First-principles data

r2SCAN gives Sm3BiO6 (space group Ia-3) a mean surface energy of the equilibrium shape of 0.77 J/m², a share of the equilibrium shape on its main form of face of 100 %, a flatness of the equilibrium shape of 1, an elongation of the equilibrium shape of 1, a sphericity of the equilibrium shape of 0.85 and a formation energy of a 5 nm particle of -2.987 eV per atom.